Simulation summary

We ran PET-OMat-S (machine-learned potential) on Zn2AcPAsN3 (Cm) (remark: doubtful: the cell and its end members may not have kept one structure) and found that its energy relative to the composition-weighted average of AcZn2PN4 and AcZn2PAs4 in their I-42m forms is 42.67 meV atom⁻¹.